Simulation summary

* gaseous GaH2(NiPr2): PBE0-D3(BJ) distance from the central Ga to the ligand H atom 1.546 angstrom, distance from the central Ga to the ligand N atom 1.814 angstrom, IAO atomic charge at the Ga center 0.53 e, Bader partial charge on the Ga centre 1.28 e
* gaseous GaH2(NH2), name: amidodihydridogallium: ωB97X-D3(BJ) r(Ga-H) (center to ligand) 1.559 angstrom, Ga–N interatomic distance 1.815 angstrom, H–Ga–H angle 126 deg, angle subtended at Ga by H and N 117 deg
* gaseous GaH(NH2)⁺, singlet, cation of: amidohydridogallium: ωB97X-D3(BJ) r(Ga-H) (center to ligand) 1.507 angstrom, Ga–N interatomic distance 1.740 angstrom, angle subtended at Ga by H and N 180 deg
* gaseous GaH3(py), name: trihydrido(pyridine)gallium: ωB97X-D3(BJ) r(Ga-H) (center to ligand) 1.584 angstrom, Ga–N interatomic distance 2.118 angstrom, H-Ga-H bond angle (min.) 117 deg, largest angle subtended at Ga by two H atoms 118 deg, smallest angle subtended at gallium by its hydrogen and nitrogen neighbours 98 deg, maximum H–Ga–N valence angle 100 deg